DFT results

DFT-PBEsol run on tetragonal Cu2ZnGaTe4 (I-42m), neutral copper on the zinc site (Cu_Zn), 32-atom cell, from the pure elements finished: ΔEf = 0.8 eV
SCAN+rVV10 run on monoclinic WMo3S2Se6 (Pm), neutral sulfur vacancy defect (v_S) (next to 1 Mo and 2 W), 24-atom cell, from the pure elements (remark: doubtful: it includes the strain energy of another functional's geometry) finished: ΔEf = 3.8 eV